Simulation summary

## initially bare amorphous HfO2, then modified (O replaced by 2 F: 5.0 per nm²), recoil ejection of HfF5 from the surface, kick along the outward normal to the group HfF5 as a whole with ligands that it shared with its neighbours, which has 1 Hf-F and 4 F-Hf bonds to the surface and whose Hf lies 1.87 Å below the highest atom, 1.19 nm² cell at 0 K, one trajectory after a recoil of 13.05 eV
r2SCAN molecular dynamics results
remark: a learned potential made the glass
net rise of the HfF5 over the first 158.9 fs: 3.53 Å
net rise of the HfF5 over the first 187.05 fs: 4.05 Å
net rise of the HfF5 over the first 214.05 fs: 4.53 Å

## orthorhombic Si2CN4 (Aea2, orthorhombic), platinum-on-silicon substitution, Δμi = 0 for all elements, relative to the elemental phases
HSE06 results
remark: a hybrid suits this metal reservoir poorly; not checked against measurements
midgap formation energy: 7.22 eV
lowest-formation-energy charge state at midgap: -1 e
energy of formation for net charge +1 with the electron chemical potential at the VBM: 7.32 eV
energy of formation for net charge 0 with the electron chemical potential at the VBM: 7.94 eV
energy of formation for net charge -1 with the electron chemical potential at the VBM: 10.11 eV
energy of formation for net charge -2 with the electron chemical potential at the VBM: 13.61 eV

## dimerized Si0.5Ge0.5(100)-(2×1) with all dimer atoms singly capped by hydrogen, etch step (*Ge)2(*SiH)Ge• + CH3F(g) → (*Ge)2(*SiH)GeF + CH3(g) (the dangling bond taking F from CH3F), 1.22 nm² slab model
HSE06-D3(BJ)//r2SCAN+rVV10 with a CCSD(T) cluster correction results
remark: not checked against measurements; one random arrangement of the alloy
binding energy of the reactant to the surface (negative if bound): -0.20 eV
energy of the separated products relative to the separated reactants: 0.02 eV
energy of the adsorbed products relative to the separated reactants: -0.12 eV
E_des of the gaseous product: 0.14 eV

## a-In–Ga–Zn–O with cation ratio In:Ga:Zn = 2:1:3, H atom (neighbours In at 1.90 Å (which has 5 O), In at 1.93 Å (5 O); nearest O at 2.66 and 2.70 Å) at an O vacancy holding two H (charge 0; as two H on metals; the missing O was bonded to 2 In and 2 Zn; nearest metals In at 2.2 Å, In at 2.2 Å, Zn at 2.4 Å, Zn at 3.1 Å and Zn at 3.1 Å)
r2SCAN results
remark: such values missed their lab check, which had only other elements; a learned potential made the glass
quadrupolar coupling C_Q(²H): 0.037 MHz
electric field gradient asymmetry parameter: 0.74

## non-crystalline In-Zn oxide of metal composition In:Zn = 1:5, Zn atom (bonded to 4 O; to 5 O without the defect; 2.22 Å from the defect) at an O vacancy (charge +2; the missing O was bonded to 1 In and 3 Zn; nearest metals Zn at 2.0 Å, Zn at 2.2 Å, Zn at 2.5 Å, In at 2.6 Å and In at 3.3 Å)
LAK on r2SCAN geometries results
remark: such values missed their lab check; a learned potential made the glass
zinc-67 quadrupolar coupling C_Q: 41.2 MHz

## near-interface V_O, SiO2 on the polar faces of Al0.25Ga0.75N, depth 5.8 Å in a-SiO2 from interface 2 with the N face (000-1) of Al0.25Ga0.75N, site with 2 Si neighbours, EF = EV(Al0.25Ga0.75N), referenced to isolated O2 molecules
HSE06 results
remark: one site in one model; a nearby site is lower; a lower state of another sort isn't counted; not checked against measurements
ΔHf (q = +1): 4.07 eV

## a-In–Ga–Zn–O with cation ratio In:Ga:Zn = 4:2:3, H atom (neighbours Zn at 1.57 Å (which has 3 O), In at 2.08 Å (5 O); nearest O at 2.38 and 2.53 Å) at an O vacancy holding one H (charge -1; as H on metal; the missing O was bonded to 3 In and 1 Zn; nearest metals In at 2.0 Å, In at 2.0 Å, Zn at 2.3 Å, In at 2.7 Å and Zn at 3.2 Å)
LAK on r2SCAN geometries results
remark: such values missed their lab check, which had only other elements; a learned potential made the glass; it may ionize in a larger cell; metals trap two of the electrons, and in HSE06 such forms are almost never as stable as charge +1
quadrupolar coupling C_Q(²H): 0.068 MHz
electric field gradient asymmetry parameter: 0.19

## dissociation of aqueous [Ba(C2H6O7P2)(H2O)7] into [Ba(C2H5O7P2)(H2O)6]⁻, H⁺ and H2O, ligand, in any protonation state: 1-hydroxyethane-1,1-diphosphonate
ωB97M-V/C-PCM//B3LYP-D4 with no outer waters and a literature proton hydration energy results
remark: the same calculation in ωB97M-V/SMD missed its lab check
negative base-10 logarithm of the acid dissociation constant at 25 °C: 10.9